First-principles data

r2SCAN, under hydrostatic pressure gives CuAl2-type Mn2B a bulk modulus B under hydrostatic conditions of 222 GPa.

r2SCAN, under hydrostatic pressure gives Fe3Rh4In (Im-3m) a bulk modulus B under hydrostatic conditions of 204 GPa.

r2SCAN, under hydrostatic pressure predicts that ordered Hf0.5Zr1.5C (P-3m1) has a bulk modulus B under hydrostatic conditions of 124 GPa.

rev-vdW-DF2, under hydrostatic pressure gives AuPS4 (P-1) a bulk modulus B under hydrostatic conditions of 10 GPa.